Computed values

## Mn2Fe4CoNi in P4mm
DFT-PBEsol results
volume: 11.0 Å³/atom